formula & space group & case & method & computed band gap [eV] \\
\hline
Ba2Nb2O7 & No. 12 & - & r²SCANh & 5.6 \\
Ba3CaTe4 & No. 65 & +2% biaxial strain in (001), no Poisson relaxation & r²SCAN0 & 3.2 \\